DFT results

formula; case; functional; remark; segregation energy from the same defect in bulk CuAl2 (negative if bound) [eV]
diffusion of the interstitial C along the coincidence interface of Al-terminated θ-CuAl2(001) with Ta-terminated WC-type TaN(0001); matched at 3:15 surface cells, rotated by 15°, TaN strained by 0.1% and -3.7%; RPBE; "the same calculation in r2SCAN missed its lab check; an idealized interface; some host atoms leave their sites in the lowest form"; -0.42
diffusion of the pair of substitutional Si and a vacancy on Al sites along the Σ5 (310)[001] symmetric tilt grain boundary in θ-CuAl2; -; r2SCAN; not checked against measurements; -1.01